DFT results

r2SCAN meta-GGA run on B2SO6 (Ibam, #72), 600 K finished: a-axis lattice thermal conductivity = 4.6 W m⁻¹ K⁻¹, lattice thermal conductivity κ_l in the b direction = 4.0 W m⁻¹ K⁻¹, κ_ph ∥ c = 5.3 W m⁻¹ K⁻¹
r²SCAN+rVV10 and PBEsol+U run on Lu2MnSe4 (Fd-3m) finished: high-frequency dielectric constant = 7.13, ionic part of the relative permittivity = 6.32, RI = 2.67, optical birefringence = 0.000, reflectivity below the band gap = 0.207, electronic part of the polarisability (α_el) = 29.3 Å³ per formula unit
r2SCAN meta-GGA run on Ag3InAs2O8 (C2/m, #12) finished: hull distance = 10 meV per atom, atomisation energy per atom = 3.93 eV/atom, density = 6.31 g/cm^3
r²SCAN+rVV10 run on SrMg5Sb4 (P-3m1) finished: square root of the per-axis mean-square displacement (MSD) of Sr at 298 K = 0.106 Å, square root of the per-axis mean-square displacement (MSD) of Mg at 298 K = 0.126 Å, square root of the per-axis mean-square displacement (MSD) of Sb at 298 K = 0.102 Å
HSE06+SOC run on C40 WSi2, holes finished: peak τ-scaled power factor σS²/τ at room temperature = 9.0 ×10¹⁰ W/(m K² s), peak τ-scaled power factor σS²/τ at 600 K = 33 ×10¹⁰ W/(m K² s), peak τ-scaled power factor σS²/τ at 900 K = 63 ×10¹⁰ W/(m K² s)
r2SCAN meta-GGA run on PbSb2O6 (P-31m, #162) (remark: without LO-TO splitting) finished: highest optical phonon frequency at Γ = 659 cm^-1
r2SCAN meta-GGA run on BiMgVO5 (P21/c) finished: maximum phonon frequency = 926 cm^-1, highest Γ-point LO phonon wavenumber = 926 cm^-1, phonon band center = 369 cm^-1, Debye temperature from the mean phonon frequency = 707 K, largest phonon band gap = 165 cm^-1, phonon zero-point energy E_ZP = 68.6 meV per atom
HSE06+SOC run on CuLaBaTe2Se (Cmcm, #63), holes finished: thermopower at 600 K for a doping level of 1e+18 cm⁻³ = 581 μV K⁻¹, thermopower at 600 K for a doping level of 1e+19 cm⁻³ = 385 μV K⁻¹, thermopower at 600 K for a doping level of 1e+20 cm⁻³ = 201 μV K⁻¹, thermopower at 600 K for a doping level of 1e+21 cm⁻³ = 63 μV K⁻¹
r2SCAN meta-GGA run on ZrMnSe3 (C2/m, #12) finished: root-mean-square displacement of manganese atoms along a at 298 K = 0.137 Å, root-mean-square displacement of manganese atoms along b at 298 K = 0.136 Å, √⟨u_c²⟩ of Mn at 298 K = 0.135 Å, root-mean-square displacement of zirconium atoms along a at 298 K = 0.109 Å, root-mean-square displacement of zirconium atoms along b at 298 K = 0.119 Å, √⟨u_c²⟩ of Zr at 298 K = 0.113 Å
r2SCAN meta-GGA run on YS2 (P2_1/c, #14), 300 K finished: frequency ω at which the normalized cumulative κ_L reaches 50% = 68 cm^-1, frequency ω at which the normalized cumulative κ_L reaches 90% = 164 cm^-1
r²SCAN+SOC run on Sr2P2S6 (P2_1/c, #14), electrons finished: thermopower at room temperature for a doping level of 1e+18 cm⁻³ = -590 μV K⁻¹, thermopower at room temperature for a doping level of 1e+19 cm⁻³ = -392 μV K⁻¹, thermopower at room temperature for a doping level of 1e+20 cm⁻³ = -202 μV K⁻¹, thermopower at room temperature for a doping level of 1e+21 cm⁻³ = -76 μV K⁻¹
r2SCAN meta-GGA run on SrTa2O6 (P4/mmm), at 300 K finished: heat-carrier mean free path (median) = 9.4 nm, median heat-carrier speed = 3.5 km/s, median phonon lifetime (heat-carrying modes) = 2.7 ps
r2SCAN meta-GGA run on tetragonal MoNd2O6 (I4_1/acd, #142), 600 K finished: 100 × F_cubic/F_harmonic at classical thermal displacements = 19, percentage contribution of four-phonon processes to the scattering of heat-carrying phonons = 13, percentage contribution of tunneling to thermal conductivity = 33
r²SCAN and r²SCAN+rVV10 run on ScPSe3S (P-1, #2) finished: high-frequency dielectric constant = 6.58, ionic part of the relative permittivity = 3.18, RI = 2.56, optical birefringence = 0.540, reflectivity below the band gap = 0.193, electronic part of the polarisability (α_el) = 23.0 Å³ per formula unit
r2SCAN meta-GGA run on SnGe3 (P-4m2, #115) finished: zero-point volume expansion = 0.36 % of volume, V(300 K) = 25.97 Å³ per atom, theoretical density at a temperature of 300 K = 5.38 g/cm^3, static bulk modulus = 61 GPa, incompressibility at 0 K = 60 GPa, incompressibility at room temperature = 59 GPa
r²SCAN+SOC run on ZrPbTl2S4 (C2/c, #15) (remark: The undoped crystal's own electrons and holes change the coefficient by 10 μV/K or more up to 10¹⁸ per cm³ at 900 K, and the second set's often at heavier doping and lower temperature too. Those values hang on the gap, and on giving electrons and holes the same relaxation time. r2SCAN usually makes a gap too narrow. HSE06 gives these bands a gap of 1.19 eV) finished: S_undoped(600 K) = -20 μV K⁻¹, S_undoped(900 K) = -7 μV K⁻¹
r²SCAN+SOC run on AlI3O9 (P6_3, #173), holes (remark: The holes are so heavy that they may hop rather than move in bands, which the calculation assumes) finished: peak τ-scaled power factor σS²/τ at room temperature = 6.5 ×10¹⁰ W/(m K² s), peak τ-scaled power factor σS²/τ at 600 K = 6.9 ×10¹⁰ W/(m K² s), peak τ-scaled power factor σS²/τ at 900 K = 7.7 ×10¹⁰ W/(m K² s)
r2SCAN meta-GGA run on NaErSe2 (R-3m) finished: high-frequency dielectric constant = 5.38, ionic part of the relative permittivity = 7.63, RI = 2.32, optical birefringence = 0.297, reflectivity below the band gap = 0.158, electronic part of the polarisability (α_el) = 14.2 Å³ per formula unit
r²SCAN+rVV10 run on AlIn3Sb4 (I-42m, #121), 600 K finished: heat-carrier mean free path (median) = 140 nm, median heat-carrier speed = 2.0 km/s, median phonon lifetime (heat-carrying modes) = 73 ps
r2SCAN meta-GGA run on zabuyelite (Li2CO3) (C2/c, #15) finished: average self-force constant of Li = 81 N/m, average self-force constant of C = 920 N/m, average self-force constant of O = 403 N/m
r²SCAN+rVV10 run on SnCa4Te5 (I4/mmm, #139) finished: maximum phonon frequency = 217 cm^-1, highest Γ-point LO phonon wavenumber = 215 cm^-1, phonon band center = 116 cm^-1, Debye temperature from the mean phonon frequency = 222 K, largest phonon band gap = 14 cm^-1, phonon zero-point energy E_ZP = 21.5 meV per atom
r²SCAN+U run on Mg2ZnMnO4 (I-42m) finished: √⟨u_c²⟩ of O at 298 K = 0.082 Å, 298 K rms displacement ⟨u_⊥c²⟩^(1/2) of oxygen atoms = 0.082 Å
r²SCAN+SOC run on Sn2CdMgP4 (I-4, #82), holes finished: thermopower at 900 K for a doping level of 1e+18 cm⁻³ = 712 μV K⁻¹, thermopower at 900 K for a doping level of 1e+19 cm⁻³ = 515 μV K⁻¹, thermopower at 900 K for a doping level of 1e+20 cm⁻³ = 320 μV K⁻¹, thermopower at 900 K for a doping level of 1e+21 cm⁻³ = 142 μV K⁻¹
HSE06+SOC run on Ga2ZnSe2S2 (C2, #5), electrons finished: peak τ-scaled power factor σS²/τ at room temperature = 2.0 ×10¹⁰ W/(m K² s), peak τ-scaled power factor σS²/τ at 600 K = 8.1 ×10¹⁰ W/(m K² s), peak τ-scaled power factor σS²/τ at 900 K = 19 ×10¹⁰ W/(m K² s)